Simulation summary

Calculations on the (W_Hf–Y_Hf) defect complex in monoclinic HfO₂ (charge -1, spin 1, about C1 symmetry, nucleus: O with 1 W at 1.99 Å, 1 Hf at 2.03 Å and 1 Y at 2.29 Å, 1.99 Å from the atom with the most spin) with PBEsol on HSE06 geometries yield an a_iso(¹⁷O) of 1.24 MHz, a ¹⁷O dipolar hyperfine coupling T (A∥ = a_iso + 2T) of -2.53 MHz, a ¹⁷O quadrupolar coupling constant CQ of -2.46 MHz and an integrated spin magnetization in the atom's Voronoi volume of 0.070 electrons.
Calculations on the (Sr_Hf–Ti_Hf) defect complex in ZrHfO₄ (Pc, monoclinic) (polar orthorhombic phase, Hf and Zr in alternate (001) planes, charge -1, spin 1/2, about C1 symmetry, nucleus: O with 1 O at 2.07 Å, 2 Zr at 2.15 to 2.40 Å and 2 Hf at 2.16 to 2.27 Å, 2.07 Å from the atom with the most spin) with PBEsol on HSE06 geometries (remark: this charge is never the stable one) yield an a_iso(¹⁷O) of -55.8 MHz, a ¹⁷O dipolar hyperfine coupling T (A∥ = a_iso + 2T) of -56.1 MHz, a ¹⁷O quadrupolar coupling constant CQ of -5.21 MHz and an integrated spin magnetization in the atom's Voronoi volume of 0.352 electrons.
With PBEsol on HSE06 geometries, we obtain for the (Ca_Ga–Fe_Ga) defect complex in monoclinic Ga₂O₃ (charge -1, spin 5/2, on the Ga site with 6 O at a mean 2.00 Å and the Ga site with 6 O at a mean 2.00 Å, about C1 symmetry, nucleus: O with 2 Ga at 1.82 to 1.92 Å and 1 Fe at 1.98 Å, 1.98 Å from the atom with the most spin) an a_iso(¹⁷O) of -13.8 MHz, a ¹⁷O dipolar hyperfine coupling T (A∥ = a_iso + 2T) of -2.28 MHz and an integrated spin magnetization in the atom's Voronoi volume of 0.155 electrons.
Calculations on Y on Ge's site in alpha-quartz GeO2 (P3121) (charge +2, spin 3/2, about C1 symmetry, nucleus: O with 1 Ge at 1.71 Å and 1 Y at 1.98 Å, 2.96 Å from the atom with the most spin) with HSE06 hybrid DFT (remark: a lower, rearranged state exists; a state with opposed spins is lower; the ground state is unsure) yield an a_iso(¹⁷O) of -2.41 MHz, a ¹⁷O dipolar hyperfine coupling T (A∥ = a_iso + 2T) of -2.48 MHz, a ¹⁷O quadrupolar coupling constant CQ of -4.94 MHz, a quadrupole asymmetry parameter of 0.26, an integrated spin magnetization in the atom's Voronoi volume of 0.046 electrons and a s-orbital spin population in the atom's PAW sphere of 0.001 electrons.
With HSE06 hybrid DFT, we obtain for Mg on Al's site next to N on O's site in alpha-Al2O3 (R-3c) (charge +3, spin 1/2, about C1 symmetry, nucleus: O with 1 N at 1.35 Å and 3 Al at 1.97 to 2.15 Å, 1.35 Å from the atom with the most spin) an a_iso(¹⁷O) of -11.8 MHz, a ¹⁷O dipolar hyperfine coupling T (A∥ = a_iso + 2T) of -19.7 MHz, a ¹⁷O quadrupolar coupling constant CQ of -12.3 MHz, a quadrupole asymmetry parameter of 0.25, an integrated spin magnetization in the atom's Voronoi volume of 0.097 electrons and a s-orbital spin population in the atom's PAW sphere of 0.002 electrons.
Calculations on the (Al_Zr–V_O) defect complex in baddeleyite (ZrO₂) (charge 0, spin 1/2, on the O site with 3 Zr at a mean 2.09 Å, about C1 symmetry, nucleus: O with 4 Zr at 2.16 to 2.28 Å, 2.23 Å from the atom with the most spin) with HSE06 hybrid DFT yield an a_iso(¹⁷O) of -6.68 MHz, a ¹⁷O dipolar hyperfine coupling T (A∥ = a_iso + 2T) of -1.40 MHz, a ¹⁷O quadrupolar coupling constant CQ of -0.55 MHz, a quadrupole asymmetry parameter of 0.78, an integrated spin magnetization in the atom's Voronoi volume of 0.010 electrons and a s-orbital spin population in the atom's PAW sphere of 0.001 electrons.
Calculations on the (F_O–N_O) defect complex in tetragonal HfSiO₄ (I4₁/amd, tetragonal) (charge +1, spin 1/2, about Cs symmetry, nucleus: O with 1 Si at 1.63 Å and 2 Hf at 2.10 to 2.32 Å, 2.96 Å from the atom with the most spin, mean of 2 alike) with r2SCAN on HSE06 geometries (remark: in a test radical the isotropic part was over 25% off the all-electron value) yield an a_iso(¹⁷O) of -4.83 MHz and a ¹⁷O dipolar hyperfine coupling T (A∥ = a_iso + 2T) of -2.52 MHz.
With DD-PBE0 on HSE06 geometries, we obtain for Co_Ti in anatase TiO₂ (I4₁/amd, tetragonal) (charge +2, spin 3/2, about C1 symmetry, nucleus: O with 1 Co at 1.76 Å and 2 Ti at 2.02 to 2.08 Å, 1.76 Å from the atom with the most spin) (remark: a lower, rearranged state exists) an a_iso(¹⁷O) of -6.44 MHz, a ¹⁷O dipolar hyperfine coupling T (A∥ = a_iso + 2T) of -14.9 MHz, a ¹⁷O quadrupolar coupling constant CQ of -3.78 MHz and an integrated spin magnetization in the atom's Voronoi volume of 0.243 electrons.